Within harmonic transition-state theory on rev-vdW-DF2, the reaction CH2CHCH* → CH2CCH* + H* on Al-terminated Ni2Al3(10-11) (remark: this method missed its lab check on barriers) is found to have a lg(k_fwd/s⁻¹) at 200 °C of 2.0, a lg(k_fwd/s⁻¹) at 300 °C of 3.9, a lg(k_fwd/s⁻¹) at 400 °C of 5.3 and a common logarithm of the rate constant of the back reaction in s⁻¹ per site, at 300 °C and unit coverages of 1.9. Within harmonic transition-state theory on optB88-vdW//rev-vdW-DF2, the decomposition of surface-bound SiH₂Cl₂ to surface-bound SiHCl₂ and H on Si-terminated CoSi₂(111) bearing a Cp precoverage of 4.0 per nm² (slab cell with a surface area of 1.49 nm²) (remark: the same calculation in rev-vdW-DF2 missed its lab check on clean surfaces' barriers; the layer has a lower arrangement that the search missed; the layer rearranges into a higher form than its reference, and a lower one may exist) is found to have a lg(k_fwd/s⁻¹) at 200 °C of -0.1, a lg(k_fwd/s⁻¹) at 300 °C of 1.8, a lg(k_fwd/s⁻¹) at 400 °C of 3.1 and a decadic logarithm of the reactive sticking coefficient at 300 °C in the absence of blocking by the layer of -9.2. Within harmonic transition-state theory on optB88-vdW//rev-vdW-DF2, the step 1,3-cyclohexadiene* → cyclo[CH₂CHCHCHCHCH]* + H* on Rh(111) bearing a precoverage of 7.9 CO per nm² (1.01 nm² cell, chd: 1,3-cyclohexadiene) (remark: the same calculation in rev-vdW-DF2 missed its lab check on clean surfaces' barriers) is found to have a lg(k_fwd/s⁻¹) at 200 °C of 10.1, a lg(k_fwd/s⁻¹) at 300 °C of 10.6, a lg(k_fwd/s⁻¹) at 400 °C of 10.9 and a common logarithm of the rate constant of the back reaction in s⁻¹ per site, at 300 °C and unit coverages of 7.9. the dissociation of SiH₃Cl* into SiH₃* and Cl* on the Si-terminated C54 TiSi₂(111) surface precovered with 5.9 I atoms/nm² (slab cell with a surface area of 1.36 nm²) was studied in harmonic transition-state theory on RPBE//rev-vdW-DF2 (remark: the layer has a lower arrangement that the search missed; the surface itself rearranges; the path may rise further; only an estimate, as no saddle converged; the reactant is unbound in this method, so this means little), where its lg(k_fwd/s⁻¹) at 200 °C equals -0.6, its lg(k_fwd/s⁻¹) at 300 °C equals 1.3 and its lg(k_fwd/s⁻¹) at 400 °C equals 2.7. dissociation of surface-bound cyclo[CH(SiI₃)CHCHCHCH] into cyclo[CH(SiI₂)CHCHCHCH]* and I* on Mo₅Si₃(110) terminated by Si was studied in harmonic transition-state theory on optB88-vdW//rev-vdW-DF2 (remark: the same calculation in rev-vdW-DF2 missed its lab check on barriers; an earlier saddle may be higher), where its lg(k_fwd/s⁻¹) at 200 °C equals 9.4, its lg(k_fwd/s⁻¹) at 300 °C equals 10.1, its lg(k_fwd/s⁻¹) at 400 °C equals 10.6, its common logarithm of the rate constant of the back reaction in s⁻¹ per site, at 300 °C and unit coverages equals -6.0 and its log10 of the fraction of gas-phase collisions with the surface that lead to reaction at 300 °C equals 0.0. Within harmonic transition-state theory on r2SCAN+rVV10//rev-vdW-DF2, the reaction Ni(PF3)* → Ni* + PF3* on Ni-terminated δ-Ni2Si(100) (axes b < a < c) precovered with 1.9 PF3 per nm² (slab cell with a surface area of 1.05 nm²) (remark: the same calculation in rev-vdW-DF2 missed its lab check on clean surfaces' barriers) is found to have a lg(k_fwd/s⁻¹) at 200 °C of 3.9, a lg(k_fwd/s⁻¹) at 300 °C of 5.4, a lg(k_fwd/s⁻¹) at 400 °C of 6.5 and a common logarithm of the rate constant of the back reaction in s⁻¹ per site, at 300 °C and unit coverages of 5.4. Within harmonic transition-state theory on rev-vdW-DF2, the reaction Si3H8* → SiH3SiHSiH3* + H* on Si-terminated NbSi2(10-12) precovered with 7.8 CH3 per nm² (1.53 nm² cell) (remark: this method missed its lab check on clean surfaces' barriers; the surface itself rearranges; it may split as it lands; the barrier may be too high, as the path starts above the reactants' lowest state; the layer rearranges into a higher form than its reference, and a lower one may exist; may include a further rebuilding of the surface) is found to have a lg(k_fwd/s⁻¹) at 200 °C of -4.6, a lg(k_fwd/s⁻¹) at 300 °C of -2.0 and a lg(k_fwd/s⁻¹) at 400 °C of -0.2. Within harmonic transition-state theory on optB88-vdW//rev-vdW-DF2, splitting of Mo(CO)₂* into Mo(CO)* and CO* on the (110) face of molybdenum with preadsorbed carbon at 11.6 × 10¹⁴ cm⁻² (slab cell with a surface area of 1.12 nm²) (remark: the same calculation in rev-vdW-DF2 missed its lab check on clean surfaces' barriers; the surface itself rearranges; the layer rearranges into a lower form than its reference; the layer has a lower arrangement that the search missed; counts from the reactant's rearranged layer; the search may have missed a lower arrangement of the layer; may include a further rebuilding of the surface) is found to have a lg(k_fwd/s⁻¹) at 200 °C of -0.3, a lg(k_fwd/s⁻¹) at 300 °C of 2.0, a lg(k_fwd/s⁻¹) at 400 °C of 3.6 and a common logarithm of the rate constant of the back reaction in s⁻¹ per site, at 300 °C and unit coverages of 5.3. the reaction Ir(C2H4)2(acac)* → Ir(C2H4)2* + acac* on Ir(111) precovered with 5.6 CO per nm² (1.61 nm² cell, acac: acetylacetonate) was studied in harmonic transition-state theory on RPBE//rev-vdW-DF2 (remark: DFT didn't follow the whole path; may be too fast, as any rise to the separated fragments isn't counted; the reactant is unbound in this method, so this means little), where its lg(k_fwd/s⁻¹) at 200 °C equals 6.8, its lg(k_fwd/s⁻¹) at 300 °C equals 7.9 and its lg(k_fwd/s⁻¹) at 400 °C equals 8.7. Within harmonic transition-state theory on optB88-vdW//rev-vdW-DF2, the reaction Al(CH3CH(CH2)CH3)3* → Al(CH3CH(CH2)CH3)2* + CH3CH(CH2)CH3* on Al-terminated θ-CuAl2(001) precovered with 1.6 dmap per nm² (1.83 nm² cell, dmap: 1-dimethylamino-2-propoxide) (remark: the same calculation in rev-vdW-DF2 missed its lab check on clean surfaces' barriers; the layer rearranges into a higher form than its reference, and a lower one may exist; an adsorbed state may be short-lived; it may split as it lands; the surface itself rearranges; may be too fast, as any rise to the separated fragments isn't counted) is found to have a lg(k_fwd/s⁻¹) at 200 °C of 6.4, a lg(k_fwd/s⁻¹) at 300 °C of 7.3 and a lg(k_fwd/s⁻¹) at 400 °C of 7.9. Within harmonic transition-state theory on r2SCAN+rVV10//rev-vdW-DF2, the reaction AlH2(MeCp)* → AlH(MeCp)* + H* on Al-terminated D023-ZrAl3(110) (remark: the same calculation in rev-vdW-DF2 missed its lab check on barriers) is found to have a lg(k_fwd/s⁻¹) at 200 °C of 9.0, a lg(k_fwd/s⁻¹) at 300 °C of 9.8, a lg(k_fwd/s⁻¹) at 400 °C of 10.4, a common logarithm of the rate constant of the back reaction in s⁻¹ per site, at 300 °C and unit coverages of 11.3 and a log10 of the fraction of gas-phase collisions with the surface that lead to reaction at 300 °C of 0.0. Al–acac bond breaking (Al(acac)Cl* → AlCl* + acac*) on the Al/Ru-terminated RuAl(110) slab (acac: acetylacetonate) was studied in harmonic transition-state theory on rev-vdW-DF2 (remark: this method missed its lab check on barriers; DFT didn't follow the whole path), where its lg(k_fwd/s⁻¹) at 200 °C equals 6.2, its lg(k_fwd/s⁻¹) at 300 °C equals 7.6, its lg(k_fwd/s⁻¹) at 400 °C equals 8.5 and its common logarithm of the rate constant of the back reaction in s⁻¹ per site, at 300 °C and unit coverages equals 12.5. Within harmonic transition-state theory on rev-vdW-DF2, the elementary step AlH₃(N(CH₃)₃)(ads) → AlH₃(ads) + N(CH₃)₃(ads) on Ru(0001) bearing an O precoverage of 9.8 nm⁻² (slab cell with a surface area of 1.02 nm²) (remark: this method missed its lab check on clean surfaces' barriers; it may split as it lands; the barrier may be too high, as the path starts above the reactants' lowest state; may be too fast, as any rise to the separated fragments isn't counted) is found to have a lg(k_fwd/s⁻¹) at 200 °C of -3.4, a lg(k_fwd/s⁻¹) at 300 °C of -0.5 and a lg(k_fwd/s⁻¹) at 400 °C of 1.6. the reaction Si2Cl6* → 2 SiCl3* on Co/Si-terminated CoSi(100) precovered with 1.9 (Cp) per nm² (1.56 nm² cell) was studied in harmonic transition-state theory on RPBE//rev-vdW-DF2 (remark: the barrier may be far too high, as the path may not begin at the reactant's lowest pose; may be too fast, as any rise to the separated fragments isn't counted; the reactant is unbound in this method, so this means little), where its lg(k_fwd/s⁻¹) at 200 °C equals -9.3, its lg(k_fwd/s⁻¹) at 300 °C equals -5.5 and its lg(k_fwd/s⁻¹) at 400 °C equals -2.8. Within harmonic transition-state theory on RPBE//rev-vdW-DF2, SiF₂N(CH₃)₂(ads) → N(CH₃)₂(ads) + SiF₂(ads) on Mo/Si-terminated t-MoSi₂(110) is found to have a lg(k_fwd/s⁻¹) at 200 °C of 3.1, a lg(k_fwd/s⁻¹) at 300 °C of 4.9, a lg(k_fwd/s⁻¹) at 400 °C of 6.2 and a common logarithm of the rate constant of the back reaction in s⁻¹ per site, at 300 °C and unit coverages of 6.4. Within harmonic transition-state theory on RPBE//rev-vdW-DF2, the reaction Hf(cyclo[CCHCHCHCH])Cp(NH)Cl* → HfCp(NH)Cl* + cyclo[CCHCHCHCH]* on Hf/N-terminated HfN(100) (remark: DFT didn't follow the whole path) is found to have a lg(k_fwd/s⁻¹) at 200 °C of -0.9, a lg(k_fwd/s⁻¹) at 300 °C of 1.3, a lg(k_fwd/s⁻¹) at 400 °C of 2.9 and a common logarithm of the rate constant of the back reaction in s⁻¹ per site, at 300 °C and unit coverages of 5.4.